Simulation summary

PBEsol+SOC predicts that Mn₂FeAl₃ [P4/mmm, No. 123] (shear strain of +6.75% between the [001] and [110] directions) has a magnetization M of 0.69 Bohr magnetons per atom. HSE gives LaRh2Si2N [I4/mmm] (+4.5% biaxial strain in the (100) plane) an average DOS within approximately ±0.2 eV of the Fermi level of 0.318 states/eV per atom, a strain-induced change in total energy of 51.38 meV/atom and a mean biaxial stress (tension positive) of 11.01 GPa. GGA-PBEsol predicts that MgIn₂GeN₄ [Pm, No. 6] (remark: doubtful) has a hole eff. mass (directional harmonic avg.) of 0.196 m_0. r²SCAN gives ZnInAsSe [R3m] (+1% biaxial strain in the (0001) plane, other dimensions held) a computed smallest valence-to-conduction band gap at the same k-point of 0.573 eV. HSE predicts that InAu₂Sb [R-3m, No. 166] (remark: doubtful: it includes the strain energy of another functional's geometry) has an enthalpy of formation of -0.05 eV atom⁻¹. r²SCAN gives Mg₄SnS₅ [Immm, No. 71] a hole eff. mass (directional harmonic avg.) of 0.228 m_0. MACE-MPA-0 (machine-learned potential) gives TiNbV₄ [F-43m, No. 216] an enthalpy of formation of -0.01 eV atom⁻¹. GGA-PBEsol predicts that Mg3ZnSe4 [P-43m] has an elastic stiffness constant C44 of 24.58 GPa, a νH of 0.350, a speed of sound (longitudinal, polycrystalline) of 4.466 km s⁻¹, a vt (polycrystal) of 2.146 km s⁻¹ and a Debye characteristic temperature from elastic data of 245.0 K.